Computed values

| formula | case | method | core-level Cu 2p3/2 binding energy (from the Fermi level, calibrated to one measured line) [eV] | core-level Cu 2p3/2 binding-energy shift (relative to the substrate's own line) [eV] |
|---|---|---|---|---|
| bare Cu(111) | surface Cu atom (bonded to H and 9 Cu; level with the adsorbate-free surface's top heavy atom; one of 3 alike) beside adsorbed atomic H, coverage 1.14 per nm² | PBEsol ΔSCF on r²SCAN+rVV10 geometries | 932.72 | -0.10 |